GaCoGe(110) slab [F-43m], 11.8 Å thick film by r2SCAN => mean nearest-neighbor separation 2.392 Å, slab thickness d between the centres of the outermost atoms 9.851 Å, shortest interatomic distance 2.367 Å
ZnCa4Ba(110) slab [P4/mmm], 10.8 Å thick film by r2SCAN => mean nearest-neighbor separation 3.511 Å, slab thickness d between the centres of the outermost atoms 9.554 Å, shortest interatomic distance 3.069 Å